Computed values

* polar orthorhombic (Pca21) HfO2 with La on 12.5% of the cation sites and compensating vacancies on 3.12% of the O sites, Hf28La4O62 SQS (one configuration), (001) film, in-plane strain +2% biaxial, single domain, long axis labelled 1, polarization axis labelled 3 with its sense taken from the fluorite parent: r2SCAN+rVV10 (remark: not checked against measurements; the polar phase is strongly distorted) out-of-plane d33,f of a substrate-clamped film -3.95 pm/V